Computed values

At the r2SCAN level, K6Hg2O [Fm-3m, cubic] shows a reflectance (450 nm) of 11 %, a reflectance (550 nm) of 55 %, a reflectance (633 nm) of 70 % and a reflectance (650 nm) of 72 %.

According to r2SCAN, GdAl [Cmcm] (remark: metallic, and in good metals electrons carry most of the heat) has a bulk over shear modulus of 1.47, a longitudinal sound speed of 4.36 km/s, a transverse sound speed of 2.61 km/s, a mean sound speed of 2.88 km/s, a Debye temperature of 298 K and a minimum lattice thermal conductivity of 0.64 W/(m K).

According to r2SCAN, Ti6CrFe5 [Immm, orthorhombic] has a magnetisation of 0.30 T and a spin polarisation at Fermi level of -4 %.

At the r2SCAN level, La2Mg4RhAu [Amm2] (remark: metallic, and in good metals electrons carry most of the heat) shows a bulk over shear modulus of 2.11, a longitudinal sound speed of 3.87 km/s, a transverse sound speed of 2.08 km/s, a mean sound speed of 2.32 km/s, a Debye temperature of 240 K and a minimum lattice thermal conductivity of 0.54 W/(m K).

According to r2SCAN, CsRh5S8 [C2/m, monoclinic] has a distance to the next valence band of 0.09 eV.

At the r2SCAN level, TaNb3Mo [P-1, triclinic] shows a unscreened plasma energy of free electrons of 6.50 eV, a least unscreened plasma energy over polarisations of 5.82 eV, a lowest plasmon of 10.56 eV, a plasmonic quality −ε1/ε2 at 633 nm of 0.12, a sunlight absorbed by an opaque piece of 33 % and a daylight through a 10 nm film of 20 %.

According to r2SCAN, BaMgZn2In2 [P-3m1, trigonal] has a calculated band gap of 0.00 eV.

According to r2SCAN, Ta6Nb2Au [C2/m, monoclinic] has an interband ε2 (0.5 eV) of 132, an interband ε2 (0.75 eV) of 92, an interband ε2 (1 eV) of 66, an interband ε2 (1.25 eV) of 49, an interband ε2 (1.5 eV) of 40 and an interband ε2 (2 eV) of 24.

At the r2SCAN level, antiperovskite Dy3AlC shows a nearest neighbours (Dy–C) of 2.44 Å and a nearest neighbours (Dy–Al) of 3.44 Å.

At the r2SCAN level, PuRhBi [Pnma, orthorhombic] shows a field gradient Vzz (Rh) of 8.13 ×10²¹ V/m², a field gradient's asymmetry (Rh) of 0.43, a field gradient Vzz (Bi) of 21.9 ×10²¹ V/m², a field gradient's asymmetry (Bi) of 0.02, a quadrupole coupling size (Bi) of 223 MHz and a highest NQR line (Bi) of 37.2 MHz.

According to r2SCAN+rVV10, Cs3RbK2Bi2 [P3m1, trigonal] has a distance to the next valence band of 0.04 eV.

At the r2SCAN+rVV10 level, C12H9AgN4O3 [P-1, triclinic] shows a volume of 10.0 Å³/atom.

According to r2SCAN, Nb4AuIn [Cmmm, orthorhombic] has a states at the Fermi level of 0.59 per eV per atom.

According to HSE06, K2Y2NpSe6 [C2/m, monoclinic] has a calculated least direct gap of 2.59 eV.

According to r2SCAN, FeNi9Si2 [P4/mmm, tetragonal] has a magnetisation of 0.58 T and a spin polarisation at Fermi level of -56 %.

According to r2SCAN+rVV10, K3TlPa2Te6 [C2/m, monoclinic] has a mean Bader basin volume (K) of 22.9 Å³, a mean Bader basin volume (Tl) of 32.6 Å³, a mean Bader basin volume (Pa) of 24.1 Å³ and a mean Bader basin volume (Te) of 50.4 Å³.

At the r2SCAN level, Sc6Pt2C [P21/c, monoclinic] shows a states at Fermi level with spin-orbit coupling of 0.81 per eV per atom and a cohesive energy with spin-orbit coupling of 5.53 eV/atom.

At the r2SCAN level, La12ZrIn3 [P4/mmm] shows a magnetic moment of 0.02 μB/atom.

At the r2SCAN+rVV10 shifted to the HSE06 gap level, C12H10Cl2HgN4O2 [P2/c, monoclinic] shows a refractive index at long wavelengths of 1.84, an electronic permittivity of 3.38, a refractive index at 589 nm of 1.89, a birefringence at long wavelengths of 0.349, a birefringence at 589 nm of 0.406 and a Abbe number of 19.

At the r2SCAN+rVV10 shifted to the HSE06 gap level, Cs3Ce2AgS6 [C2/m, monoclinic] shows a refractive index at long wavelengths of 2.41, an electronic permittivity of 5.83, a refractive index at 589 nm of 3.16, a birefringence at long wavelengths of 0.260, a birefringence at 589 nm of 1.162 and an onset of direct absorption at 1 per μm of 1.89 eV.

According to r2SCAN, ZnPdO3 [R-3, rhombohedral] has a gap slope with pressure of 7.8 meV/GPa, a calculated gap slope with log volume of -1.42 eV, a calculated least direct gap slope with log volume of -1.59 eV and a hydrostatic bulk modulus of 181 GPa.

At the r2SCAN level, Ga5Sn2 [C2/m] shows a formation energy of 0.11 eV/atom.

According to r2SCAN, LiSrRhH6 [F-43m, cubic] has an energy above hull of 0.0 meV/atom, a cohesive energy of 3.10 eV/atom and a density of 3.48 g/cm³.

At the r2SCAN level, YbAgSn [P-6m2, hexagonal] shows an absorption of a small sphere in water (400 to 700 nm) of 16 μm²/μm³ and an absorption of a small sphere in water (700 to 1350 nm) of 4.3 μm²/μm³.